Simulation summary

| Compound | Symmetry | System | Method | Result |
|---|---|---|---|---|
| In2BN2Sb | P3m1 | - | r²SCAN | DOS within ~0.4 eV of E<sub>F</sub> 0.118 states/eV per atom |
| Au2ClF3 | C2 | +1.8% shear strain between [001] and [010] | r2SCAN+D3(BJ) | total energy per atom referenced to zero strain -0.482 meV per atom; shear stress τ -0.154 GPa |
| FeIn<sub>2</sub>S<sub>4</sub> | I-4 | ε<sub>biax</sub> = -1.5% in the (110) plane | r²SCAN | volume per atom 24 Å^3/atom |
| MoPdPt | Cmmm | - | r2SCAN+SOC | formation enthalpy -0.2 eV per atom |
| Sr<sub>3</sub>MnFeO<sub>7</sub> | Cmmm | - | r²SCAN | formation enthalpy -2.6 eV per atom |
| In<sub>2</sub>Al<sub>3</sub>AsSb<sub>4</sub> | R3m | - | HISS+SOC | computed minimum direct energy gap 0.503 eV |
| NiTeBr | C2/m | - | r2SCAN+D3(BJ) | volume per atom 23 Å^3/atom |
| RbKSrCr<sub>2</sub>O<sub>8</sub> | R3m | +4.5% (0001) biaxial strain, out-of-plane dimension fixed | r2SCAN+rVV10 | total energy per atom referenced to zero strain 17.86 meV per atom; average of the two in-plane principal stresses (tension taken as positive) 3.762 GPa |